Simulation summary

180° polarization domain wall on the (100) plane of orthorhombic HfO2 (space group No. 29, Pca2_1), with the tetragonal pattern reversed and the polar layers in register, at -3% biaxial strain across the polar axis
functional: HSE06 on r²SCAN+rVV10 geometries
remark: not checked against measurements
domain wall energy density: 162 mJ/m²
activation energy for concerted one-step motion of the full wall with oxygen crossing the cation plane: 51.0 mJ/m²

180° polarization domain wall on the (100) plane of orthorhombic Hf0.5Zr0.5O2 (space group No. 29, Pca2_1), with the tetragonal pattern reversed and the polar layers in register, cations ordered in planes that alternate along c, at -1% biaxial strain across the polar axis
functional: DFT (PBEsol)
remark: not checked against measurements
domain wall energy density: 206.3 mJ/m²
activation energy for concerted one-step motion of the full wall with oxygen crossing the cation plane: 43.5 mJ/m²
polarisation change across the domain wall, with oxygen crossing the cation plane: 132.8 μC/cm2